Computed values

α-Al2O3 (R-3c, No. 167), interstitial N (N_i), charge 0, spin 1/2, about C1 symmetry by DD-PBE0 on HSE06 geometries -> net spin on all the Al atoms 0.04 electrons, net spin on all the N atoms 0.49 electrons, net spin on all the O atoms 0.47 electrons
wurtzite AlN (P6_3mc, No. 186), aluminum–nitrogen divacancy (VAl–VN), charge -1, spin 1/2, about Cs symmetry by r2SCAN on HSE06 geometries -> net spin on all the Al atoms 0.71 electrons, net spin on all the N atoms 0.29 electrons
β-Ga2O3, pair made of Al replacing Ga and a Ga vacancy (AlGa–VGa), charge -1, spin 1, on the Ga site with 4 O at a mean 1.84 Å and the Ga site with 4 O at a mean 1.84 Å, about C2h symmetry by DFT-HSE06 -> net spin on all the Al atoms 0.00 electrons, net spin on all the Ga atoms -0.03 electrons, net spin on all the O atoms 2.03 electrons
wurtzite ZnO (P6_3mc, No. 186), pair made of Al replacing Zn and a Zn vacancy (AlZn–VZn), charge 0, spin 1/2, about C1 symmetry by r2SCAN on HSE06 geometries -> net spin on all the Al atoms 0.00 electrons, net spin on all the O atoms 0.92 electrons, net spin on all the Zn atoms 0.08 electrons
monoclinic HfO2 (P2_1/c, No. 14), pair made of Al replacing Hf and interstitial H (Al_Hf–H_i), charge -1, spin 1/2, about C1 symmetry by PBEsol on HSE06 geometries (remark: this charge is never the stable one) -> net spin on all the Al atoms 0.00 electrons, net spin on all the H atoms 0.01 electrons, net spin on all the Hf atoms 0.63 electrons, net spin on all the O atoms 0.36 electrons
4H-SiC (P63mc), Al on Si's site next to interstitial H, 4H polytype, charge -1, spin 1/2, on the quasi-cubic site of Si, about Cs symmetry by r2SCAN on HSE06 geometries (remark: this charge is never the stable one) -> net spin on all the Al atoms 0.01 electrons, net spin on all the C atoms 0.36 electrons, net spin on all the H atoms 0.47 electrons, net spin on all the Si atoms 0.17 electrons
beta-Si3N4 (P6_3/m, No. 176), pair made of Al replacing Si and a N vacancy (AlSi–VN), charge -1, spin 1/2, on the N site with 3 Si at a mean 1.73 Å, about Cs symmetry by PBEsol on HSE06 geometries -> net spin on all the Al atoms 0.09 electrons, net spin on all the N atoms 0.30 electrons, net spin on all the Si atoms 0.60 electrons
alpha-quartz SiO2 (P3221), Al on Si's site next to interstitial F, charge +1, spin 1/2, about C1 symmetry by r2SCAN on HSE06 geometries (remark: a lower, rearranged state exists; HSE06, which gave the structure, may spread the hole too far) -> net spin on all the Al atoms -0.01 electrons, net spin on all the F atoms 0.00 electrons, net spin on all the O atoms 1.03 electrons, net spin on all the Si atoms -0.02 electrons
diamond cubic Si, pair made of substitutional Al and interstitial Fe (Al_Si–Fe_i), charge +1, spin 2, about Cs symmetry by PBEsol on HSE06 geometries -> net spin on all the Al atoms 0.11 electrons, net spin on all the Fe atoms 2.34 electrons, net spin on all the Si atoms 1.55 electrons